- orthorhombic Rb₂Se₃ (110) (#36), terminated by Rb over Se and Se: r2SCAN+rVV10 directionally averaged tensile surface stress 0.1 N/m